formula & symmetry & case & method & remark & result \\
\hline
D023 hafnium trialuminide & I4/mmm & +2.25% isotropic strain within the (100) plane & vdW-DF-cx & - & DOS within ~0.2 eV of E_F 0.279 states/eV per atom \\
Zn2Mn3O8 & C2/m & - & PBE0 & - & maximum atom-resolved spin moment 2.985 μB \\
Cs2Sn2Cl3Br3 & P4mm & -0.8% isotropic strain within the (110) plane & DFT (LDA) & - & m_e* 0.30 m₀ \\
MnFe2Ni9 & P-3m1 & +1.5% [1-100] uniaxial strain, lateral dimensions fixed & DFT-PBEsol & - & DOS within ~0.4 eV of E_F 0.847 states/eV per atom; spin polarization P close to the Fermi level -36.14 %; maximum atom-resolved spin moment 3.211 μB; E(ε) − E(0) 2.839 meV per atom; uniaxial stress (+ tensile, − compressive) 5.524 GPa \\
InGaO3 & R32 & -1.5% isotropic strain within the (11-20) plane & DFT-PBE & doubtful & reciprocal of the direction-averaged inverse hole effective mass 1.293 m₀ \\
ordered Cd0.5Zn0.5Te & Cm & - & PBE0@PBE & - & computed lowest direct band-gap energy E_dir 2.286 eV \\
CuCl2 (copper(II) chloride) & - & nanosheet & DFT-PBE & doubtful & work function Φ 6.49 eV \\
GdNiTl4 & Cmcm & - & PBE+U & - & enthalpy of formation -0.04 eV per atom \\
MgYLuGe2 & Cmmm & - & SevenNet-l3i5 (machine-learned potential) & - & G_H 34.06 GPa; polycrystalline Young's modulus (Hill) 88.38 GPa; ν_VRH 0.298; aggregate compressional wave velocity V_P 4.245 km s⁻¹; polycrystalline shear wave velocity 2.279 km s⁻¹; Debye temperature derived from elastic moduli 270.6 K \\
ordered In0.4Ga0.6As & R3m & -1% isotropic strain within the (0001) plane & DFT-PBE & - & V/N 25.7 Å^3/atom \\
RuWCN & P-6m2 & at a pressure of 6 GPa & DFT-PBEsol & - & V/N 9.8 Å^3/atom \\
Ga4PAs2Sb & P3m1 & - & GFN1-xTB (tight binding) & - & G_H 23.80 GPa; polycrystalline Young's modulus (Hill) 62.91 GPa; C11 88.91 GPa; C12 51.27 GPa; C13 30.77 GPa; C33 126.2 GPa \\